crystal, case, functional, remark, result
initially unpassivated 4H-SiC(11-20) with 29.8 nm⁻² adsorbed H, "reaction H(g) → H(surface), periodic surface cell, 1.07 nm² in area", HSE06//r2SCAN+rVV10, "r2SCAN+rVV10 missed its lab check on metals; a rebuilt layer, which a real surface needn't reach", mean ΔE_rxn from zero up to this coverage -2.92 eV
"initially bare rutile SnO2(110), after replacing 0.8 O per nm² by S", "reaction O(surface) + H2S(g) → S(surface) + H2O(g), periodic surface cell, 1.29 nm² in area", (RPA+rSE)@PBEsol//r2SCAN+rVV10, not checked against measurements; sensitive to the slab's thickness, mean ΔE_rxn from zero up to this coverage -0.42 eV
clean Au(100) surface after uptake of 23.8 F atoms/nm², "reaction F(g) → F(surface), periodic surface cell, 1.34 nm² in area", RPBE//r2SCAN+rVV10, "r2SCAN+rVV10 missed its lab check; a rebuilt layer, which a real surface needn't reach", mean ΔE_rxn from zero up to this coverage -2.33 eV
"diamond(111), with one H on each top C atom, after replacing 9.1 H per nm² by Cl", "reaction H(surface) + HCl(g) → Cl(surface) + H2(g), periodic surface cell, 0.88 nm² in area", RPBE//r2SCAN+rVV10, r2SCAN+rVV10 missed its lab check on metals, mean ΔE_rxn from zero up to this coverage 1.72 eV; interval-averaged reaction energy (coverage from 4.6/nm² to the current coverage) 2.40 eV
initially clean Si(111)-(2×2) adatom–rest-atom surface after adsorption of 15.6 F atoms per nm², "reaction F(g) → F(surface), periodic surface cell, 1.53 nm² in area", rev-vdW-DF2//r2SCAN+rVV10, "r2SCAN+rVV10 missed its lab check on metals; a rebuilt layer, which a real surface needn't reach", mean ΔE_rxn from zero up to this coverage -5.39 eV
rutile-type GeO2(110) slab with 2.8 HF per nm² adsorbed on its originally bare surface, "reaction HF(g) → HF(surface, split or whole), periodic surface cell, 1.07 nm² in area", RPA@PBEsol//r2SCAN+rVV10, not checked against measurements; sensitive to the slab's thickness, mean ΔE_rxn from zero up to this coverage -1.67 eV
"initially bare ZrN(100) after substitution of 2.4 N per nm², each by 2 O", "reaction N(surface) + 2 H2O(g) → 2 O(surface) + NH3(g) + 1/2 H2(g), periodic surface cell, 0.84 nm² in area", r2SCAN+rVV10, "not checked against measurements; a rebuilt layer, which a real surface needn't reach", mean ΔE_rxn from zero up to this coverage -2.13 eV; interval-averaged reaction energy (coverage from 1.2/nm² to the current coverage) -2.35 eV
"C54-TiSi2(001), restructured from the clean surface, after adsorbing 7.7 S per nm²", "reaction 1/2 S2(g) → S(surface), periodic surface cell, 1.57 nm² in area", rev-vdW-DF2//r2SCAN+rVV10, "not checked against measurements; a rebuilt layer, which a real surface needn't reach", mean ΔE_rxn from zero up to this coverage -2.49 eV; interval-averaged reaction energy (coverage from 5.1/nm² to the current coverage) -2.04 eV
"initially bare Ru(10-10), after adsorbing 8.7 N per nm²", "reaction 1/2 N2(g) → N(surface), 0.92 nm² cell", RPBE//r2SCAN+rVV10, r2SCAN+rVV10 missed its lab check; r2SCAN+rVV10's magnetism here may be an artefact, mean ΔE_rxn from zero up to this coverage -0.16 eV; interval-averaged reaction energy (coverage from 6.5/nm² to the current coverage) 0.04 eV
"initially bare Ge(100), with buckled dimers (p(2×2)), after adsorbing 12.5 S per nm²", "reaction H2S(g) → S(surface) + H2(g), 1.28 nm² cell", RPA@PBEsol//r2SCAN+rVV10, "r2SCAN+rVV10 missed its lab check on metals; a rebuilt layer, which a real surface needn't reach", mean ΔE_rxn from zero up to this coverage -0.67 eV
bare SrO-terminated tetragonal SrTiO3(001) after adsorption of 2.5 HF per nm², "reaction HF(g) → HF(surface, split or whole), periodic surface cell, 1.21 nm² in area", rev-vdW-DF2//r2SCAN+rVV10, not checked against measurements, mean ΔE_rxn from zero up to this coverage -2.08 eV; interval-averaged reaction energy (coverage from 0.8/nm² to the current coverage) -2.03 eV
(10-10)-oriented β-Si3N4 with HBr adsorbed on its bare surface to an areal density of 2.3 nm⁻², "reaction HBr(g) → HBr(surface, split or whole), periodic surface cell, 1.32 nm² in area", r2SCAN+rVV10, "not checked against measurements; a rebuilt layer, which a real surface needn't reach", mean ΔE_rxn from zero up to this coverage -4.36 eV; interval-averaged reaction energy (coverage from 1.5/nm² to the current coverage) -4.44 eV
clean W(110) surface after uptake of 7.1 Br atoms/nm², "reaction 1/2 Br2(g) → Br(surface), periodic surface cell, 0.85 nm² in area", r2SCAN+rVV10, this method missed its lab check, mean ΔE_rxn from zero up to this coverage -2.69 eV; interval-averaged reaction energy (coverage from 4.7/nm² to the current coverage) -2.30 eV
"rearranged form of bare monoclinic ZrO2(001), after replacing 11.2 O per nm² by S", "reaction O(surface) + H2S(g) → S(surface) + H2O(g), 1.07 nm² cell", RPBE//r2SCAN+rVV10, "not checked against measurements; a rebuilt layer, which a real surface needn't reach", mean ΔE_rxn from zero up to this coverage 0.45 eV; interval-averaged reaction energy (coverage from 8.4/nm² to the current coverage) 0.62 eV
initially clean MgO(100) after S-for-O substitution at 5.7 nm⁻², "reaction O(surface) + 1/2 S2(g) → S(surface) + 1/2 O2(g), periodic surface cell, 1.41 nm² in area", rev-vdW-DF2//r2SCAN+rVV10, "not checked against measurements; a rebuilt layer, which a real surface needn't reach", mean ΔE_rxn from zero up to this coverage 2.40 eV
"Cl-covered In0.5Ga0.5As(110) at a coverage of 2.7 Cl atoms/nm², starting from the clean surface", "reaction 1/2 Cl2(g) → Cl(surface), periodic surface cell, 1.46 nm² in area", rev-vdW-DF2//r2SCAN+rVV10, "r2SCAN+rVV10 missed its lab check on metals; a rebuilt layer, which a real surface needn't reach; the alloy is an ordered stand-in", mean ΔE_rxn from zero up to this coverage -1.83 eV; interval-averaged reaction energy (coverage from 1.4/nm² to the current coverage) -1.92 eV
clean Nb(110) surface after uptake of 26.1 F atoms/nm², "reaction 1/2 F2(g) → F(surface), periodic surface cell, 0.92 nm² in area", r2SCAN+rVV10, "this method missed its lab check; a rebuilt layer, which a real surface needn't reach", mean ΔE_rxn from zero up to this coverage -4.48 eV; interval-averaged reaction energy (coverage from 19.5/nm² to the current coverage) -3.95 eV
clean Rh(111) surface after uptake of 5.4 S atoms/nm², "reaction 1/2 S2(g) → S(surface), periodic surface cell, 0.75 nm² in area", rev-vdW-DF2//r2SCAN+rVV10, r2SCAN+rVV10 missed its lab check; r2SCAN+rVV10's magnetism here may be an artefact, mean ΔE_rxn from zero up to this coverage -3.05 eV; interval-averaged reaction energy (coverage from 4.0/nm² to the current coverage) -2.96 eV
"initially bare Ir(100), after adsorbing 6.8 N per nm²", "reaction NH3(g) → N(surface) + 3/2 H2(g), 1.18 nm² cell", rev-vdW-DF2//r2SCAN+rVV10, r2SCAN+rVV10 missed its lab check, mean ΔE_rxn from zero up to this coverage 0.65 eV
3/4-ML F-covered AlN(0001) (ML = one F per top Al) after uptake of 6.0 HF per nm², "reaction HF(g) → HF(surface, split or whole), periodic surface cell, 1.00 nm² in area", RPA@PBEsol//r2SCAN+rVV10, "not checked against measurements; a rebuilt layer, which a real surface needn't reach; the polar slab has an unscreened field", mean ΔE_rxn from zero up to this coverage -2.08 eV